With PET-MAD-S 1.6 (machine-learned potential), we obtain for a (001) slab of LuSn2 [Cmcm] (film 10.6 angstroms in thickness) a surface energy of 1.01 J/m².
Calculations on a (110) slab of Co4ZnGa3 [P4/mmm] (film 6.0 angstroms in thickness) with r2SCAN (remark: doubtful) yield a surface energy of 1.57 J/m².
Calculations on a (110) slab of V3W3N4 [P4mm] (film 6.1 angstroms in thickness) with HSE06 (remark: doubtful: it includes the strain energy of another functional's geometry) yield a surface energy of 1.92 J/m².
Calculations on a (100) slab of YScTe [P4/nmm] (film 12.6 angstroms in thickness) with BLYP (remark: doubtful: it includes the strain energy of another functional's geometry) yield a surface energy of 0.51 J/m².
Calculations on a (010) slab of Cs2SrSn2Se4 [C2/m] (film 4.2 angstroms in thickness) with SG4 (remark: doubtful: the cells may differ in a second way, such as a distortion that only some of them made, so their differences needn't come from the stated change) yield a surface energy of 0.24 J/m².
With vdW-DF2, we obtain for the (10-10) surface of Na3Bi [P-3c1] (13.5 Å film) (remark: doubtful: it includes the strain energy of another functional's geometry) a surface energy of 0.36 J/m².
Calculations on a (100) slab of Sc2Ti2Ge2N [I4/mmm] (film 4.0 angstroms in thickness) with PET-MAD-S 1.6 (machine-learned potential) yield a surface energy of 1.67 J/m².
With HSE06, we obtain for the (10-10) surface of NbAu2 [P6/mmm] (16.0 Å film) (remark: doubtful: it includes the strain energy of another functional's geometry) a surface energy of 2.14 J/m².
Calculations on a (10-10) slab of Zr3Ti3Ge2Si [P-62m] (film 18.2 angstroms in thickness) with HISS (remark: doubtful: it includes the strain energy of another functional's geometry) yield a surface energy of 2.40 J/m².
With HSE06, we obtain for a (11-20) slab of LaNiGa [P6_3/mmc] (film 8.5 angstroms in thickness) (remark: doubtful: it includes the strain energy of another functional's geometry) a surface energy of 1.13 J/m².
With PBEsol, we obtain for a (110) slab of ScRhCuAl [F-43m] (film 10.9 angstroms in thickness) a surface energy of 1.54 J/m².
With HSE06, we obtain for a (100) slab of BaCa2Au2 [I4/mmm] (film 9.6 angstroms in thickness) (remark: doubtful: it includes the strain energy of another functional's geometry) a surface energy of 0.46 J/m².
Calculations on a (001) slab of zirconium pyrophosphate [Pnnm] (film 8.2 angstroms in thickness) with HSE06 yield a surface energy of 1.33 J/m².
With PBEsol, we obtain for a (100) slab of BaMgZnGa2 [I-4m2] (film 4.5 angstroms in thickness) a surface energy of 0.78 J/m².
With HSE06, we obtain for a (10-11) slab of PtPd2Ge4 [R-3m] (film 13.5 angstroms in thickness) (remark: doubtful: it includes the strain energy of another functional's geometry) a surface energy of 0.80 J/m².
With r2SCAN, we obtain for a (10-10) slab of CaIr2RhAl4 [R-3m] (film 6.1 angstroms in thickness) a surface energy of 1.63 J/m².
Calculations on a (110) slab of YSc2In2N5 [I4/mmm] (film 4.6 angstroms in thickness) with PBEsol yield a surface energy of 0.99 J/m².
Calculations on the (100) surface of TaNi5 [Cmmm] (5.4 Å film) with HSE06 (remark: doubtful: it includes the strain energy of another functional's geometry) yield a surface energy of 2.62 J/m².
Calculations on a (110) slab of MgPt8 [I4/mmm] (film 17.6 angstroms in thickness) with HSE06 (remark: doubtful: it includes the strain energy of another functional's geometry) yield a surface energy of 1.96 J/m².
Calculations on the (100) surface of Hf2CN [P4/nmm] (9.7 Å film) with PBEsol yield a surface energy of 3.57 J/m².
With AM05, we obtain for the (11-20) surface of La2RhSe [R-3m] (6.2 Å film) (remark: doubtful: it includes the strain energy of another functional's geometry) a surface energy of 1.09 J/m².
With MACE-MPA-0 (machine-learned potential), we obtain for a (100) slab of Fe4Pt4Ni [I4/mmm] (film 8.1 angstroms in thickness) a surface energy of 2.18 J/m².
Calculations on a (100) slab of Sc4Ge2O [I4/mmm] (film 8.3 angstroms in thickness) with MACE-MPA-0 (machine-learned potential) yield a surface energy of 1.12 J/m².
Calculations on the (010) surface of Sc3BiS6 [P21/m] (3.8 Å film) with PBEsol yield a surface energy of 0.43 J/m².